At the PET-OMat-S (machine-learned potential) level, ZrCo2Sb (No. 194) shows an elastic constant C44 of 64.57 GPa, a Poisson's ratio (Hill average) of 0.321, a longitudinal speed of sound in a polycrystal of 5.290 km/s, a transverse speed of sound in a polycrystal of 2.717 km/s and an elastic Debye temperature of 361.1 K. According to PBEsol+DMFT, Hf3FeNi2 (No. 123) has a largest lasting moment of a d shell in the paramagnet of 0.319 μB, a largest instantaneous moment of a d shell of 1.670 μB and a mass enhancement of the quasiparticles of 1.260.